DFT results

* Ga2In9Mg in P4/mmm, neutral Ar_i, 24-atom supercell: r²SCAN average DOS within approximately ±0.4 eV of the Fermi level 0.374 states/eV per atom
* VNbTa2N4 in Pmm2, neutral Va_Nb, 32-atom supercell: r2SCAN-L average DOS within approximately ±0.4 eV of the Fermi level 0.264 states/eV per atom, spin polarisation near the Fermi level 18.05 %, total spin magnetic moment of the cell 1.456 Bohr magnetons, highest spin magnetic moment among all atomic sites 0.387 Bohr magnetons
* full-Heusler Pd2MgSb, Sn_Sb, 1 out of 8: optB88-vdW average DOS within approximately ±0.4 eV of the Fermi level 0.323 states/eV per atom
* CoTe in P4/nmm: rVV10 average DOS within approximately ±0.4 eV of the Fermi level 1.034 states/eV per atom
* In2Cu17 in R-3m, Ni_Cu (14-fold site), 1 out of 34: BEEF-vdW average DOS within approximately ±0.4 eV of the Fermi level 0.348 states/eV per atom
* Cu2C3S3 in P-1, Ru_Cu (site 2 of 3), 12.5% Ru-doped: LDA average DOS within approximately ±0.4 eV of the Fermi level 0.308 states/eV per atom
* Ru3Mo2Si3Ge2 in P2/m: r2SCAN+SOC average DOS within approximately ±0.4 eV of the Fermi level 0.592 states/eV per atom
* AlCoSi in F-43m, Ga_Co, 1 out of 8: PBEsol average DOS within approximately ±0.4 eV of the Fermi level 0.540 states/eV per atom
* MnP-type PdSi in Pnma, Pt substituting for Pd, 1 in 16: r2SCAN-L average DOS within approximately ±0.4 eV of the Fermi level 0.280 states/eV per atom
* Pd4ZrMg3 in P4/mmm, neutral v_Mg (14-fold site), 32-atom supercell: revTPSS average DOS within approximately ±0.4 eV of the Fermi level 0.515 states/eV per atom
* Ti2WCo3Al3 in Amm2: PBEsol average DOS within approximately ±0.4 eV of the Fermi level 0.729 states/eV per atom
* RuMn4W in F-43m: r²SCAN (remark: doubtful: the average over energy may be far from the value at the Fermi level itself, and can even change the other way) average DOS within approximately ±0.4 eV of the Fermi level 1.188 states/eV per atom
* SnFe2PbO6 in Pmn2_1: rMS-RPBEl (remark: not the ground state) average DOS within approximately ±0.4 eV of the Fermi level 0.357 states/eV per atom, spin polarisation near the Fermi level -33.72 %, highest spin magnetic moment among all atomic sites 3.329 Bohr magnetons
* Sc5Ge3 in P6_3/mcm: r²SCAN average DOS within approximately ±0.4 eV of the Fermi level 0.572 states/eV per atom
* ZrRu3C in Pm-3m, Mo substituting for Zr, 1 in 8: PBEsol average DOS within approximately ±0.4 eV of the Fermi level 0.375 states/eV per atom
* Al5Mo in P6_322, Li_Al (site 2 of 3), 10% Li-doped: HSE06 average DOS within approximately ±0.4 eV of the Fermi level 0.413 states/eV per atom
* NbNi5 in F-43m, Au substituting for Ni (16-fold site), 20% Au: EV93 average DOS within approximately ±0.4 eV of the Fermi level 0.770 states/eV per atom
* cubic Laves phase Co2Zr, Hf_Zr, 1 out of 8: PBEsol average DOS within approximately ±0.4 eV of the Fermi level 1.248 states/eV per atom
* Ni6MgGe6 in P6/mmm: r²SCAN average DOS within approximately ±0.4 eV of the Fermi level 0.445 states/eV per atom
* NiCo3Fe4 in Pmmm: N12 average DOS within approximately ±0.4 eV of the Fermi level 1.103 states/eV per atom, spin polarisation near the Fermi level -74.78 %, highest spin magnetic moment among all atomic sites 2.682 Bohr magnetons
* VMoTa4C6 in C2/m: LDA average DOS within approximately ±0.4 eV of the Fermi level 0.432 states/eV per atom
* famatinite Cu3SbS4, Bi_Sb, 1 out of 4: PBEsol average DOS within approximately ±0.4 eV of the Fermi level 0.406 states/eV per atom
* Ni6FeMn in P4/mmm: PBEsol average DOS within approximately ±0.4 eV of the Fermi level 0.862 states/eV per atom, spin polarisation near the Fermi level -15.66 %, highest spin magnetic moment among all atomic sites 3.207 Bohr magnetons
* CuAuSi in F-43m, Pt_Cu, 1 out of 8: r²SCAN average DOS within approximately ±0.4 eV of the Fermi level 0.359 states/eV per atom